Simulation summary

optB88-vdW gives trigonal selenium (+1% strain applied along the [0001] axis) a CBM effective mass of 0.11 mₑ.